r2SCAN+DMFT at 600 K, paramagnetic gives calcite-type VBO3 (double counting: following, kelvin: 600) a largest long-lived local moment along one axis in paramagnetic DMFT of 1.98 Bohr magnetons and a max. local √⟨m_z²⟩ (DMFT) of 2.15 Bohr magnetons.